Simulation summary

crystal  space group  system  theory  result
MoReTe₄  #187  -  LDA  magnetic moment 0.0 μB per atom
TaV₃O₈  #38  under uniaxial strain of -0.5% in the [010] direction  r²SCAN  computed band gap 0.0 eV